Calculated properties

- bare W(110), reaction [C5H7O2]* + Ta(NMe2)5 → NMe2* + [C5H7O2]Ta(NMe2)4* (Ta(NMe2)5 = pentakis(dimethylamido)tantalum) at a full inhibitor layer of acetylacetone (enol) (bound by Hacac → C5H7O2* + ½ H2; 2.7 per nm²), 1.48 nm² cell, gas at 10 Pa: transition-state theory on optB88-vdW//r2SCAN+rVV10 (remark: not checked against measurements; from a constrained structure, not a true saddle; the final products' energy is unknown; with estimated vibrations) base-10 logarithm of the per-site net rate in s⁻¹ at 150 °C, assuming no competing reactions -60.7, base-10 logarithm of the per-site net rate in s⁻¹ at 250 °C, assuming no competing reactions -50.3, base-10 logarithm of the per-site net rate in s⁻¹ at 350 °C, assuming no competing reactions -43.2
- rearranged form of α-cristobalite SiO2(101) with NH2, recoil ejection of NH2 from the surface, kick along the outward normal to the group NH2 as a whole, which has 1 N-Si bond to the surface and whose N lies 0.89 Å below the highest atom, 1.63 nm² cell at 0 K: PBEsol on r2SCAN geometries (remark: not checked against measurements) energy cost of removing a neutral NH$_2$ group with both fragment and surface held rigid 5.57 eV
- gas-phase reaction ZnHEt → ZnH2 + C2H4: ωB97M-V//PBE0-D3(BJ) (remark: not checked against measurements) enthalpy of activation at 298 K (one step) 184.7 kJ mol⁻¹, Gibbs activation energy of the one-step reaction at 298 K and 1 bar 188 kJ mol⁻¹, Gibbs activation energy of the one-step reaction at 500 K and 1 bar 190 kJ mol⁻¹, Gibbs activation energy of the one-step reaction at 700 K and 1 bar 192 kJ mol⁻¹
- underdense amorphous InGaZnO$_4$ of density 5.53 g/cm³, O atom (bonded to 1 In, 1 Ga and 2 Zn; to 1 In, 1 Ga and 1 Zn without the defect; 2.52 Å from the defect) at an O vacancy holding two H (charge +2; as one H on metal and a hydroxyl; the missing O was bonded to 1 Ga and 2 Zn; nearest metals Ga at 2.1 Å, Zn at 2.2 Å, Zn at 2.5 Å, Zn at 3.3 Å and Ga at 3.9 Å): r²SCAN (remark: not checked against measurements; a learned potential made the glass; without the cell's charged background, about 0.2 eV higher per unit of positive charge; with the core hole its sign may differ) O 1s binding energy shift in the initial-state approximation, relative to the O mean in the pristine film 0.85 eV, O 1s binding energy shift in the initial-state approximation, relative to the same atom without the defect 0.98 eV
- pristine GaN (10$\bar{1}$0) facet, C atom (bonded to 3 H and C) of intact adsorbed acetic acid, coverage 1.01 per nm²: HSE06 ΔSCF on r2SCAN+rVV10 geometries (remark: its lab check passed, but had no case like this; at best metastable, as a reacted form is lower) C 1s core ionization energy (relative to the vacuum level of the surface with no adsorbate, calibrated using one experimental peak) 288.89 eV
- bare Ru(0001), (cyclopentadienyl)tris(dimethylamido)hafnium adsorbed on a full inhibitor layer of HCOOH (bound by HCOOH → CHO2* + ½ H2; 7.6 per nm²), 1.57 nm² cell, gas at 10 Pa: transition-state theory on rev-vdW-DF2//r2SCAN+rVV10 (remark: not checked against measurements; with estimated vibrations) log10 of the fractional coverage of physisorbed or chemisorbed intact molecules in equilibrium with the gas at 250 °C, not counting reactions -7.3
- amorphous In-Zn oxide (In:Zn = 1:3), Zn atom (bonded to 4 O; 2.59 Å from the defect) at interstitial H (charge -1; as a hydroxyl; nearest metals In at 2.3 Å, Zn at 2.4 Å, Zn at 2.6 Å, In at 2.7 Å and Zn at 2.7 Å): LAK on r2SCAN geometries (remark: such values missed their lab check; a learned potential made the glass; it may ionize in a larger cell; metals trap two of the electrons, and in HSE06 such forms are almost never as stable as charge +1; the sign means little, as η is near 1) ⁶⁷Zn NMR quadrupolar coupling parameter C_Q 20.8 MHz
- bromellite (beryllium oxide), Si$_{\mathrm{i}}$: DD-RSH-CAM (remark: a lower state may be missing; this method missed its lab check) most positive thermodynamically stable charge state 4 e, lower limit of the stable charge states -4 e
- clean Pt(111), reaction Mo(cht)(CO)3 → Mo(cht)(CO)2* + CO* (Mo(cht)(CO)3 = tricarbonyl(cycloheptatriene)molybdenum), 1.07 nm² cell: r2SCAN+rVV10 (remark: its electronic state is in doubt) q$_B$(reacting Mo, TS) from Bader charge analysis 1.38 e, q$_B$(reacting C, TS) from Bader charge analysis 1.00 e
- Si(100)-(2×1):H with one H per dimer atom, GeH4 adsorbed, 1.18 nm² cell: transition-state theory on optB88-vdW//r2SCAN+rVV10 (remark: not checked against measurements) base-10 logarithm of the rate constant for desorption of the intact molecule in s⁻¹ at 150 °C 12.2, base-10 logarithm of the rate constant for desorption of the intact molecule in s⁻¹ at 250 °C 12.6, base-10 logarithm of the rate constant for desorption of the intact molecule in s⁻¹ at 350 °C 12.8, base-10 logarithm of the rate constant for desorption of the intact molecule in s⁻¹ at 450 °C 13.0
- HF adsorbed on hydroxylated monoclinic ZrO$_2$($\bar{1}$11) with 4.5 × 10¹⁴ bridging OH per cm², coverage 0.75 per nm², reacted: split into F (on Zr) and H (on O), 1 F-H bond opened: RPBE-D3//r2SCAN+rVV10 (remark: not checked against measurements; other products may be lower) E$_{ads}$ for reactive adsorption from the gas phase (negative if exothermic) -1.52 eV
- reaction Cu(dmap)2* → Cu(dmap)* + dmap* on Al-terminated θ-CuAl2(001) precovered with 5.5 CH3 per nm², 1.83 nm² cell, dmap: 1-dimethylamino-2-propoxide: r2SCAN+rVV10//rev-vdW-DF2 (remark: the same calculation in rev-vdW-DF2 missed its lab check on clean surfaces' barriers; the surface itself rearranges; the layer rearranges into a higher form than its reference, and a lower one may exist; it binds differently on the clean surface) change in transition-state energy from the clean surface, with both energies relative to the gas 1.08 eV
- Hf$_{0.5}$Zr$_{0.5}$O$_2$ (polar orthorhombic Pca2₁) doped with Y on 6.25% of the cation sublattice and charge-balanced by vacancies on 1.56% of O sites, (111) film at -2% biaxial strain, one quasi-random Hf15Zr15Y2O63 cell, lowest unconstrained path found for polarization reversal in 32 formula units: HSE06 on r2SCAN+rVV10 geometries calculated bandgap (at the transition state) 4.79 eV
- clean Au(111), ordered monolayer of the carboxylic acid C5H10O2 (R-COOH → RCOO* + ½ H2, R = butyl), 5.49 molecules per nm², 2 per cell: rev-vdW-DF2 (remark: this kind of calculation missed its lab check; without the herringbone reconstruction) molecular layer thickness, taken as the vertical distance from the uncoated surface's top atom to the layer's top atom, H not counted 7.1 angstrom
- amorphous Si$_{40}$C$_{44}$H$_{60}$ (SiC:H, [H] = 42 at.%), reaction Si-H + NH3 → Si-NH2 + H2 of one molecule with one Si-H bond, at one 1.48 Å bond picked as typical, with the attacked Si bonded to 1 H, 1 C and 2 Si, and the leaving H to 1 Si: transition-state theory on r2SCAN+rVV10 (remark: not checked against measurements; the glass is a bond-switching model; a higher saddle may lie on the way; no tunnelling or back reaction) base-10 logarithm of the ZPE-inclusive rate prefactor in s⁻¹ at 25 °C 12.8, log10 rate coefficient (s⁻¹, molecule already at the bond, 400 °C) -6.4, reaction rate per bond at 400 °C in equilibrium with a gas reservoir at 1 bar (log10 of the value in s⁻¹) -12.2, base-10 logarithm of the ZPE-inclusive rate prefactor in s⁻¹ at 400 °C 11.9, log10 rate coefficient (s⁻¹, molecule already at the bond, 900 °C) 1.1, reaction rate per bond at 900 °C in equilibrium with a gas reservoir at 1 bar (log10 of the value in s⁻¹) -4.9
- gas-phase ion-pair formation e⁻ + AlH3(NEtMe2) → AlH2(NEtMe2)⁺ + H⁻ + e⁻: r2SCAN-D4//ωB97X-D3(BJ) (remark: not checked against measurements) 0 K thermochemical threshold energy 8.08 eV